Computed values

formula & space group & case & theory & surface energy σ [J m⁻²] \\
\hline
As2MnNi7 & I4/mmm & (103) facet & r2SCAN & 1.4 \\